First-principles data

hydroxyl-terminated α-Al₂O₃(0001) (15.3 μ-OH/nm²), band of the umbrella of CH3 bonded to Al (2 modes per cell) at the reacting site after the step O-SiMe3* + AlMe3 → O-AlMe2* + SiMe4 (earlier: SiMe3(NMe2) binds at O-H and loses NMe2 as HNMe2), 1.4 nm² surface cell | DFT-PBEsol (remark: such values missed their lab check in r2SCAN+rVV10; the product may have lower forms) | harmonic wavenumber (intensity-weighted mean) 1160 cm-1